[PBEsol+DMFT] wolframite-type MoMnO₄: max. long-lived d moment (PM state) = 4.751 Bohr magnetons, largest instantaneous d-shell magnetic moment = 4.778 Bohr magnetons
[PBEsol+DMFT] GaRhMo₆ (space group Pm3̄): max. long-lived d moment (PM state) = 0.126 Bohr magnetons, largest instantaneous d-shell magnetic moment = 1.770 Bohr magnetons, mass enhancement m*/m = 1.120
[PBEsol+DMFT] Ag₂AuNi (space group R3m): max. long-lived d moment (PM state) = 0.504 Bohr magnetons, largest instantaneous d-shell magnetic moment = 1.026 Bohr magnetons, mass enhancement m*/m = 2.741
[PBEsol+DMFT] FeMn₃Nb₂Ta₂ (space group Pmm2), 2 + 2 superlattice: max. long-lived d moment (PM state) = 0.762 Bohr magnetons, largest instantaneous d-shell magnetic moment = 1.831 Bohr magnetons, mass enhancement m*/m = 1.614
[PBEsol+DMFT] ordered Ta₀.₅Nb₀.₅B₂ (space group P6/mmm), 1 + 1 superlattice: max. long-lived d moment (PM state) = 0.072 Bohr magnetons, largest instantaneous d-shell magnetic moment = 1.679 Bohr magnetons, mass enhancement m*/m = 1.038
[PBEsol+DMFT] delta′-NbN: max. long-lived d moment (PM state) = 0.000 Bohr magnetons, largest instantaneous d-shell magnetic moment = 1.566 Bohr magnetons, mass enhancement m*/m = 1.072
[PBEsol+DMFT] ZnAu₂Ni (space group P4/mmm): max. long-lived d moment (PM state) = 0.135 Bohr magnetons, largest instantaneous d-shell magnetic moment = 0.956 Bohr magnetons, mass enhancement m*/m = 1.389
[PBEsol+DMFT] PdNiCo₈ (space group Pmmm), 1 + 1 superlattice: max. long-lived d moment (PM state) = 1.008 Bohr magnetons, largest instantaneous d-shell magnetic moment = 1.684 Bohr magnetons, mass enhancement m*/m = 2.375
[PBEsol+DMFT] RhV (space group P4/mmm): max. long-lived d moment (PM state) = 0.352 Bohr magnetons, largest instantaneous d-shell magnetic moment = 1.910 Bohr magnetons, mass enhancement m*/m = 1.347
[PBEsol+DMFT] Co2Ir2Rh (space group P4/m), 1 + 1 superlattice: max. long-lived d moment (PM state) = 0.637 Bohr magnetons, largest instantaneous d-shell magnetic moment = 1.623 Bohr magnetons, mass enhancement m*/m = 1.650
[PBEsol+DMFT] NiPt₄Fe₃ (space group I4/mmm): max. long-lived d moment (PM state) = 2.696 Bohr magnetons, largest instantaneous d-shell magnetic moment = 2.882 Bohr magnetons
[PBEsol+DMFT] W₂FeMnP₄ (space group P6̄m2), 2 + 2 superlattice: max. long-lived d moment (PM state) = 1.414 Bohr magnetons, largest instantaneous d-shell magnetic moment = 2.284 Bohr magnetons, mass enhancement m*/m = 2.401
[PBEsol+DMFT] PdCoB₂ (space group P2₁/c), 2 + 2 superlattice: max. long-lived d moment (PM state) = 0.184 Bohr magnetons, largest instantaneous d-shell magnetic moment = 1.435 Bohr magnetons, mass enhancement m*/m = 1.283
[PBEsol+DMFT] NbGeO₄ (space group P4̄2₁m), 2 + 2 superlattice: max. long-lived d moment (PM state) = 0.556 Bohr magnetons, largest instantaneous d-shell magnetic moment = 1.472 Bohr magnetons, mass enhancement m*/m = 2.261
[PBEsol+DMFT] CrNbB₃ (space group Amm2), 1 + 1 superlattice: max. long-lived d moment (PM state) = 0.879 Bohr magnetons, largest instantaneous d-shell magnetic moment = 2.093 Bohr magnetons, mass enhancement m*/m = 1.694
[PBEsol+DMFT] Cu₄Rh (space group I4/m): max. long-lived d moment (PM state) = 0.093 Bohr magnetons, largest instantaneous d-shell magnetic moment = 1.097 Bohr magnetons, mass enhancement m*/m = 1.109
[PBEsol+DMFT] Ti4CrMoCo2 (space group Pmma), 2 + 2 superlattice: max. long-lived d moment (PM state) = 0.775 Bohr magnetons, largest instantaneous d-shell magnetic moment = 2.149 Bohr magnetons, mass enhancement m*/m = 1.427
[PBEsol+DMFT] TiSeS (space group Imma), 1 + 1 superlattice: max. long-lived d moment (PM state) = 0.000 Bohr magnetons, largest instantaneous d-shell magnetic moment = 1.450 Bohr magnetons
[PBEsol+DMFT] Zn₆PtNi (space group P4/mmm), 1 + 1 superlattice: max. long-lived d moment (PM state) = 0.033 Bohr magnetons, largest instantaneous d-shell magnetic moment = 0.877 Bohr magnetons, mass enhancement m*/m = 1.061
[PBEsol+DMFT] RhNiCs₂S₄ (space group P2/c), 2 + 2 superlattice: max. long-lived d moment (PM state) = 0.670 Bohr magnetons, largest instantaneous d-shell magnetic moment = 1.215 Bohr magnetons, mass enhancement m*/m = 1.975
[PBEsol+DMFT] CoPt₂Mo (space group Cmcm): max. long-lived d moment (PM state) = 0.541 Bohr magnetons, largest instantaneous d-shell magnetic moment = 1.791 Bohr magnetons, mass enhancement m*/m = 1.469
[PBEsol+DMFT] AlB2-type VB₂ (space group P6/mmm): max. long-lived d moment (PM state) = 0.130 Bohr magnetons, largest instantaneous d-shell magnetic moment = 1.762 Bohr magnetons, mass enhancement m*/m = 1.187
[PBEsol+DMFT] Hf2Ti2PdCu (space group Cmmm), 1 + 1 superlattice: max. long-lived d moment (PM state) = 0.124 Bohr magnetons, largest instantaneous d-shell magnetic moment = 1.651 Bohr magnetons, mass enhancement m*/m = 1.111
[PBEsol+DMFT] Cu₂Pt₂IrCo (space group C2/m), 1 + 1 superlattice: max. long-lived d moment (PM state) = 1.534 Bohr magnetons, largest instantaneous d-shell magnetic moment = 1.844 Bohr magnetons, mass enhancement m*/m = 2.655
[PBEsol+DMFT] GaRhCoMo (space group P4/nmm), 1 + 1 superlattice: max. long-lived d moment (PM state) = 0.452 Bohr magnetons, largest instantaneous d-shell magnetic moment = 1.778 Bohr magnetons, mass enhancement m*/m = 1.521
[PBEsol+DMFT] CdTi2Si (space group R-3m): max. long-lived d moment (PM state) = 0.144 Bohr magnetons, largest instantaneous d-shell magnetic moment = 1.667 Bohr magnetons, mass enhancement m*/m = 1.188
[PBEsol+DMFT] Rh₅Ir₅Mn₂ (space group Pmmm), 1 + 1 superlattice: max. long-lived d moment (PM state) = 2.713 Bohr magnetons, largest instantaneous d-shell magnetic moment = 3.150 Bohr magnetons
[PBEsol+DMFT] CoPd3 (space group I4/mmm): max. long-lived d moment (PM state) = 1.928 Bohr magnetons, largest instantaneous d-shell magnetic moment = 2.014 Bohr magnetons
[PBEsol+DMFT] NiTaP (space group Pnma): max. long-lived d moment (PM state) = 0.014 Bohr magnetons, largest instantaneous d-shell magnetic moment = 0.982 Bohr magnetons, mass enhancement m*/m = 1.075
[PBEsol+DMFT] Cr2TiTe2Se2 (space group P21/m), 2 + 2 superlattice: max. long-lived d moment (PM state) = 3.879 Bohr magnetons, largest instantaneous d-shell magnetic moment = 4.025 Bohr magnetons
[PBEsol+DMFT] AlNiCo₂ (space group Fm3̄m): max. long-lived d moment (PM state) = 0.564 Bohr magnetons, largest instantaneous d-shell magnetic moment = 1.465 Bohr magnetons, mass enhancement m*/m = 1.992
[PBEsol+DMFT] GaAlCo₂Ir₂FeHf (space group Pm), 2 + 2 superlattice: max. long-lived d moment (PM state) = 2.603 Bohr magnetons, largest instantaneous d-shell magnetic moment = 2.800 Bohr magnetons